| Formula | Symmetry | System | Theory | Result |
|---|---|---|---|---|
| orthorhombic PoO(TeO3) | Pca2_1, No. 29 | carriers: electrons | HSE06 | minimum eigenvalue of the electron effective mass tensor at the HSE06 level 0.37 m₀; HSE06 electron effective mass along the heaviest direction 1.07 m₀; assured conduction-band density of states effective mass at the HSE06 level 0.60 m₀; Nv*K* (electrons, HSE06) 1.1; assured HSE06 conduction-band complexity factor 1.1; minimum same-k energy spacing from the lowest conduction band to the next near the conduction band minimum in HSE06 0.47 eV |
| Ag8In8SbTe7S7At | P1 | - | HSEsol | ΔHf -0.4 eV/atom |